Calculated properties

Task: estimate the GGA-PBEsol result for Fe3NiC (Pm-3m) (remark: doubtful).
Answer: electronic DOS g(EF) 0.894 states/eV per atom and spin polarisation in the vicinity of the Fermi level -77.42 %

Q: What does DFT-LDA give for an ultrathin sheet of As2Se3 (uniaxial Δa/a0 = +1.2%, with a the shortest lattice vector)?
A: The conduction band minimum below the vacuum level is 4.7 eV.

Q: What does RPBE give for CuAu-ordered In0.5Ga0.5Sb (under biaxial strain of +2% in the (001) plane)?
A: The lowest zone-center optical phonon frequency (negative if imaginary) is 47.05 cm⁻¹.

Q: What does PET-MAD-S 1.6 (machine-learned potential) give for orthorhombic Al3AsPSb (Imm2)?
A: The formation enthalpy is -0.5 eV per atom.